Simulation summary

Crystal & Symmetry & Case & Method & Remark & Result \\
\hline
monoclinic zirconium oxide & - & $\mathrm{Ga_{Zr}}$–$\mathrm{Ga_{Zr}}$, charge -1, spin 1/2, about C1 symmetry, nucleus: O with 1 Ga at 1.98 Å and 1 Zr at 2.20 Å, with the most spin & HSE06 & this charge is never the stable one & Fermi contact hyperfine coupling a$_{iso}$ of ¹⁷O -50.1 MHz; uniaxial hyperfine constant b of the oxygen-17 nucleus (A∥ = a + 2b) -122 MHz; nuclear quadrupole coupling constant of ¹⁷O -13.8 MHz; electric field gradient asymmetry parameter 0.54; net spin within the atom's Voronoi cell 0.816 electrons; s-orbital spin population in the atom's PAW sphere 0.012 electrons \\
RuCp2 adsorbed on Al-terminated RuAl(100) precovered with 3.1 CH3CH(CH2)CH3 per nm² & - & 1.61 nm² cell & optB88-vdW//rev-vdW-DF2 & the same calculation in rev-vdW-DF2 missed its lab check on clean surfaces & ΔE$_{ads}$ (negative for stable adsorption) -0.88 eV; change in adsorbate binding energy from the clean surface (positive = weakened, negative = strengthened) -0.25 eV \\
fluorinated rutile SnO2(110), with 9.3 F per nm² & - & reaction Sn(NH2)2* + 2 F* → Sn vacancy + SnF2(NH2)2(g) at a top Sn atom (originally bonded to 5 O and 1 F), 1.29 nm² cell & HSE06-D3(BJ)//r²SCAN+rVV10 & not checked against measurements; a state may be metastable; sensitive to the slab's thickness & E$_{des}$(etch product) 4.22 eV \\
NO/Mo(110) with 2.3 acac nm⁻² preadsorbed & - & 1.75 nm² cell, acac: acetylacetonate & rev-vdW-DF2 & the layer has a lower arrangement that the search missed & minimum bond length from adsorbed-species nitrogen to surface molybdenum 1.95 Å; minimum bond length from adsorbed-species oxygen to surface molybdenum 2.09 Å; internal N-O bond length of the adsorbate 1.46 Å \\
SiHF$_{3}$* → SiHF$_{2}$* + F* on Si/Ti-terminated Ti$_{5}$Si$_{3}$(0001) & - & - & optB88-vdW//rev-vdW-DF2 & the same calculation in rev-vdW-DF2 missed its lab check; the program warned about an electronic state; the barrier may be too low, as DFT didn't follow the whole path; it probably has a faster way to split & activation barrier relative to the adsorbed reactant 0.20 eV; transition-state energy relative to the gas-phase reactant -1.65 eV \\
In-Ga-Zn oxide (amorphous, 4:1:1 metal atomic ratio) & - & O atom (neighbours In at 2.19 Å (which has 5 O), In at 2.25 Å (5 O), In at 2.29 Å (5 O), In at 2.32 Å (6 O); 1.68 Å from the defect) at an O vacancy (charge +2; the missing O was bonded to 4 In; nearest metals In at 2.0 Å, In at 2.3 Å, In at 2.5 Å, In at 2.6 Å and In at 3.1 Å), 1 eV broadening, energy scale calibrated to ZnO's measured peak & LAK with a full core hole on r²SCAN geometries & such values missed their lab check; a learned potential made the glass; includes a lasting rearrangement of the glass & O K-edge XANES onset energy at σ = 0.25 Mb 531.29 eV; absorption-weighted mean photon energy ⟨E⟩ at the O K edge from 528 to 548 eV 537.95 eV; O K-edge NEXAFS peak position (1st of 3) 533.0 eV; O K-edge NEXAFS peak energy (2nd peak out of 3) 538.7 eV; O K-edge absorption peak energy (3rd of 3 peaks) 543.5 eV \\
α-Al2O3 & R-3c & interstitial Ta, charge -1, spin 1, about C1 symmetry, nucleus: O with 4 Al at 1.83 to 1.98 Å, 3.28 Å from the atom with the most spin & PBEsol on HSE06 geometries & this charge is never the stable one; the ground state is unsure & Fermi contact hyperfine coupling a$_{iso}$ of ¹⁷O -9.39 MHz; uniaxial hyperfine constant b of the oxygen-17 nucleus (A∥ = a + 2b) -1.49 MHz; nuclear quadrupole coupling constant of ¹⁷O 2.02 MHz; net spin within the atom's Voronoi cell 0.026 electrons \\
the aqueous cleavage of the W-O bond of WO2(OH)-OWO2OH (a cluster model of WO3) by F⁻ & - & no further explicit waters, etchant at 1 mol/L, a path on which the metal first binds the new group & LC-ωPBE-D3(BJ)/SMD//B3LYP-D4 & this method missed its lab check; the change with temperature is unreliable; the metal has fewer neighbors than in many solids, so may react far more easily than its film; the metal may hold too few waters; with so few waters the barrier may be far off; ωB97M-V's barriers on metals are below measured ones; forms with a further bridge, which can be much lower, were left out & log10 of the pseudo-first-order Eyring rate constant per bond in s⁻¹ at 80 °C and 1 mol/L etchant 8.2 \\
solid Ga(iPr-guan)2Cl & - & molecular crystal, space group P21/c, 4 formula units per primitive cell, hypothetical packing copied from the Al analogue & rev-vdW-DF2 & - & ρ$_{calc}$ 1.282 g cm⁻³; unit-cell length along the unique axis 9.574 Å \\
[NbO(C$_{2}$H$_{4}$NO$_{2}$)(C$_{2}$H$_{5}$NO$_{2}$)(OH)$_{2}$] in water & - & distorted octahedral, singlet, ligand bound by 1 amine N and 2 carboxyl O, protonated at amine N; ligand, in any protonation state: glycinate & B3LYP-D4/C-PCM with no outer waters & - & smallest bond length r(Nb–O) to a ligand carboxyl group 2.098 Å; longest Nb–O(carboxyl) bond length 2.276 Å; Nb–N(amine) distance 2.317 Å; niobium–oxo bond distance 1.736 Å; shortest bond distance r(Nb–OH) 1.944 Å; longest Nb–OH bond 1.979 Å \\
WS$_{2}$ (2H polytype, P63/mmc) containing 3.7×10²⁰ Sb atoms per cm³ on 1% of its S lattice sites & - & bulk layered crystal, periodic array of neutral dopants, at the undoped r2SCAN+rVV10 lattice, no spin-orbit coupling & LAK on r²SCAN+rVV10 geometries & the same calculation in HSE06 missed its lab check & calculated ΔE$_{g}$ on doping (host-like band edges) -0.044 eV \\
Pca2_1 Hf$_{0.5}$Zr$_{0.5}$O$_{2}$ (010) slab in vacuum (6 cation layers) & - & polar axis c, Hf and Zr in alternate planes, 2×1 cell, bare, doped with 2 La for Hf and 1 O vacancy per 53 Å² cell, dopants in the outermost cation layer & r²SCAN+rVV10 & not checked against measurements; includes a lasting rearrangement of the host & La dissolution energy from hexagonal-phase La$_{2}$O$_{3}$, with monoclinic HfO$_{2}$ as by-product -0.670 eV per La; doping-induced shift of the dopant-side vacuum level relative to the far-side vacuum level -2.21 eV \\